Calculations on a N-for-O substitution adjacent to a Si-for-Ge substitution in rutile germanium dioxide (charge 0, spin 1/2, about C2v symmetry, nucleus: Ge with 6 O at 1.88 to 1.93 Å, 4.41 Å from the atom with the most spin) with r²SCAN on HSE06 geometries (remark: the isotropic part lacks core polarization) yield a ⁷³Ge Fermi contact hyperfine interaction of 1.47 MHz and a uniaxial part (A∥ − A_iso)/2 of the Ge-73 hyperfine tensor of 0.04 MHz.
Calculations on S on Ge's site next to Si on Ge's site in diamond-cubic Ge (Fd-3m) (at the measured lattice, charge +1, spin 1/2, about Cs symmetry, nucleus: Ge with 4 Ge at 2.44 to 2.45 Å, 3.92 Å from the atom with the most spin, mean of 2 alike) with HSE (remark: the isotropic part lacks core polarization) yield a ⁷³Ge Fermi contact hyperfine interaction of -17.5 MHz and a uniaxial part (A∥ − A_iso)/2 of the Ge-73 hyperfine tensor of -1.45 MHz.